Simulation summary

When N8 Y5 Zr3 (R3̄m, no. 166) is calculated with r2SCAN meta-GGA, the K0 is 204 GPa.

We ran r2SCAN meta-GGA on Ag4 Au1 Sb1 (Pm, no. 6) and found that its first-neighbor distance r(Ag–Ag) is 2.87 Å, its Ag–Au nearest-neighbor distance is 2.90 Å and its Ag–Sb nearest-neighbor distance is 2.98 Å.